DFT results

crystal & symmetry & case & functional & remark & result \\
\hline
Mg$_{3}$PtAl$_{3}$Ge$_{2}$ & P-62m & (10-10) surface, 11.7-Å-thick slab & r²SCAN & - & surface formation energy 0.94 J/m² \\
Rb$_{2}$Na$_{3}$Br$_{5}$ & C2/m & - & HSE12s & - & computed smallest valence-to-conduction band gap at the same k-point 5.176 eV \\
Mg$_{4}$Ag$_{3}$Sn & R-3m & - & HSEsol & - & electronic DOS in a window of about ±0.2 eV centered on the Fermi energy 0.252 states/eV per atom \\
TaSi$_{7}$C$_{8}$ & Cm & neutral silicon vacancy (site 6 of 7), 32-atom supercell, referenced to the pure elements & r2SCAN+SOC & - & formation energy E$_{f}$ 5.43 eV \\
Hf$_{3}$ZrCN$_{2}$ & R3m & chlorine incorporated on the nitrogen sublattice (next to 6 Hf), 1-in-8 replacement & DFT-LDA & doubtful: it includes the strain energy of another functional's geometry & substitution energy E$_{sub}$ 3.71 eV \\
α-B & - & substitutional germanium (6-fold site), 1-in-48 replacement & GGA-PBEsol & - & substitution energy E$_{sub}$ 4.26 eV \\
La$_{3}$Rh$_{2}$In$_{3}$ & P31m & cadmium incorporated on the indium sublattice, 1-in-9 replacement & GGA-PBEsol & - & substitution energy E$_{sub}$ 0.30 eV \\
Ge$_{9}$Si$_{5}$ & Cm & phosphorus incorporated on the germanium sublattice (site 2 of 9), 1-in-27 replacement & GGA-PBEsol & - & computed energy gap between occupied and unoccupied states 0.000 eV \\
BaZnO2 & Pnma & (100) surface, 11.9 Å film & PBEsol+D3(BJ) & - & valence band maximum below the vacuum level 2.46 eV \\
Ti$_{2}$Mo$_{5}$ & R-3m & - & GGA-PBEsol & - & E$_{form}$ -0.15 eV per atom \\
Fe$_{13}$Co$_{3}$ & P4/mmm & neutral iron-on-cobalt antisite defect (site 1 of 3), Co-rich limit, 32-atom supercell & BEEF-vdW & doubtful: it includes the strain energy of another functional's geometry & formation energy E$_{f}$ 0.26 eV \\
PtNi$_{3}$GeSi$_{3}$ & R3 & cobalt incorporated on the platinum sublattice, 1-in-4 replacement & AM05 & doubtful: it includes the strain energy of another functional's geometry & substitution energy E$_{sub}$ -0.78 eV \\